DFT results

| Formula | System | Method | Remark | Result |
|---|---|---|---|---|
| ligand dissociation over Al-terminated Ni2Al3(10-11) (*Ni(CH3N(CH3)CH2C(CH3)O) → *Ni + *CH3N(CH3)CH2C(CH3)O) | - | rev-vdW-DF2 | this method missed its lab check; the saddle has no imaginary mode on a rigid slab; an earlier saddle may be higher | ETS − EIS, with the adsorbed reactant as initial state 0.78 eV |
| SiHCl3* → SiHCl2* + Cl* on Ni/Si-terminated NiSi(111) with 2.6 preadsorbed PF3 per nm² | cell cross-section 1.16 nm^2 | optB88-vdW//rev-vdW-DF2 | the same calculation in rev-vdW-DF2 missed its lab check on clean surfaces' barriers; the layer rearranges into a higher form than its reference, and a lower one may exist; the saddle is mainly another motion than the bond's breaking | ETS − EIS, with the adsorbed reactant as initial state 0.74 eV; reverse reaction barrier with respect to separately adsorbed products 2.10 eV; energy of the activated complex relative to the reactant in the gas phase 0.23 eV |
| the reaction Rh(acac)(cod)* → Rh(cod)* + acac* on Rh(111) precovered with 5.1 O per nm² | 1.57 nm² cell, acac: acetylacetonate, cod: 1,5-cyclooctadiene | rev-vdW-DF2 | this method missed its lab check on clean surfaces' barriers; DFT didn't follow the whole path | ETS − EIS, with the adsorbed reactant as initial state 0.36 eV; energy of the activated complex relative to the reactant in the gas phase -1.52 eV |
| the reaction Al(acac)(CH3)* → Al(acac)* + CH3* on Al/Cu-terminated θ-CuAl2(101) | acac: acetylacetonate | RPBE//rev-vdW-DF2 | - | ETS − EIS, with the adsorbed reactant as initial state 0.87 eV |
| dissociation of adsorbed Ru(CH2CHCH2)2 into adsorbed Ru(CH2CHCH2)(CH2CHCH) and H on Ru(0001) | - | RPBE//rev-vdW-DF2 | - | ETS − EIS, with the adsorbed reactant as initial state 0.32 eV |
| MoF6(a) → MoF5(a) + F(a) on Si-terminated t-MoSi2(112) predosed to a coverage of 19.4 Mo atoms/nm² | cell cross-section 1.24 nm^2 | RPBE//rev-vdW-DF2 | an adsorbed state may be short-lived; further bonds break past the saddle | ETS − EIS, with the adsorbed reactant as initial state 0.01 eV |
| reaction Co(iPr-dad)2* → Co(CH3CH(CH3)NCHCNCH(CH3)CH3)(iPr-dad)* + H* on Si-terminated CoSi2(111) precovered with 2.0 N(CH3)2 per nm² | 1.49 nm² cell, iPr-dad: 1,4-diisopropyl-1,4-diazabutadiene | optB88-vdW//rev-vdW-DF2 | the same calculation in rev-vdW-DF2 missed its lab check on clean surfaces' barriers; the barrier may be too high, as the path starts above the reactants' lowest state | ETS − EIS, with the adsorbed reactant as initial state 0.97 eV; ΔEa,app (covered − clean), with gas-phase reference states 0.25 eV |
| Mo((CH3)3CN)2(N(CH3)2)2* → Mo((CH3)3CN)2(N(CH3)2)* + N(CH3)2* on Mo(110) with 4.6 CO/nm² preadsorbed | cell cross-section 1.75 nm^2 | optB88-vdW//rev-vdW-DF2 | the same calculation in rev-vdW-DF2 missed its lab check on clean surfaces' barriers | ETS − EIS, with the adsorbed reactant as initial state 0.65 eV; ΔEa,app (covered − clean), with gas-phase reference states -0.34 eV |
| reaction SiH3CH3* → CH3* + SiH3* on Si-terminated MnP-type RhSi(011) (axes b < a < c) precovered with 8.8 CH3 per nm² | cell cross-section 1.58 nm^2 | optB88-vdW//rev-vdW-DF2 | the same calculation in rev-vdW-DF2 missed its lab check on clean surfaces' barriers; the layer rearranges into a lower form than its reference; the layer has a lower arrangement that the search missed; counts from the reactant's rearranged layer; the top may be too high, as its layer is in a higher form than the reactant's; the search may have missed a lower arrangement of the layer; only an estimate, as no saddle converged | ETS − EIS, with the adsorbed reactant as initial state 3.49 eV |
| decomposition of chemisorbed or physisorbed CNH to surface-bound CN and H on Si/Ti-terminated Ti5Si3(0001) | - | RPBE//rev-vdW-DF2 | the program warned about an electronic state; an adsorbed atom has sunk below the surface | ETS − EIS, with the adsorbed reactant as initial state 0.02 eV |
| the reaction Ni(PF3)4* → Ni(PF3)3* + PF3* on Al/Ni-terminated NiAl(110) precovered with 2.4 CH3 per nm² | 1.64 nm² cell | optB88-vdW//rev-vdW-DF2 | the same calculation in rev-vdW-DF2 missed its lab check on clean surfaces' barriers | ETS − EIS, with the adsorbed reactant as initial state 1.14 eV; energy of the activated complex relative to the reactant in the gas phase 0.47 eV; ΔEa,app (covered − clean), with gas-phase reference states -0.10 eV |
| the reaction Hf(N(CH3)2)(NH3)(Cp)* → Hf(N(CH3)2)(NH2)(Cp)* + H* on Hf/N-terminated HfN(100) | - | optB88-vdW//rev-vdW-DF2 | the same calculation in rev-vdW-DF2 missed its lab check; the barrier may be too low, as DFT didn't follow the whole path | ETS − EIS, with the adsorbed reactant as initial state 0.52 eV |
| Ir(acac)(CO)2(ads) → Ir(CH3C(O)CC(CH3)O)(CO)2(ads) + H(ads) on Ir(111) at a preadsorbed C2H5 coverage of 5.0 nm⁻² | 1.61 nm² cell, acac: acetylacetonate | rev-vdW-DF2 | this method missed its lab check on clean surfaces' barriers; the barrier may be too low, as DFT didn't follow the whole path; DFT didn't follow the whole path | ETS − EIS, with the adsorbed reactant as initial state 1.99 eV; energy of the activated complex relative to the reactant in the gas phase 0.58 eV |
| the reaction Si2H6* → 2 SiH3* on Si-terminated C54-TiSi2(111) precovered with 5.9 I per nm² | 1.36 nm² cell | RPBE//rev-vdW-DF2 | the layer has a lower arrangement that the search missed; the saddle has no imaginary mode on a rigid slab; the surface itself rearranges; the layer rearranges into a higher form than its reference, and a lower one may exist; the reactant is unbound in this method, so this means little | ETS − EIS, with the adsorbed reactant as initial state 1.98 eV |
| reaction Ta((CH3)3CN)(N(CH3)2)2* → Ta((CH3)3CN)(N(CH3)2)* + N(CH3)2* on N-terminated ε-TaN(10-11) | - | rev-vdW-DF2 | this method missed its lab check | ETS − EIS, with the adsorbed reactant as initial state 0.95 eV |
| the reaction CH3CHCH* → CH2CHCH* + H* on Al/Cu-terminated η2-CuAl(001) (axes b < c < a) | - | r²SCAN+rVV10//rev-vdW-DF2 | the same calculation in rev-vdW-DF2 missed its lab check | ETS − EIS, with the adsorbed reactant as initial state 1.17 eV |